Calculated properties

At the r²SCAN level, Cs$_3$MgInSn$_3$ [#11] (element: In) shows an average In 3d5/2 screening shift of 0.43 eV.